Computed values

Within r2SCAN+rVV10, the (041) surface of CsNdCdTe3 (Cmcm) is found to have an E$_{surf}$ of 0.4 J m-2.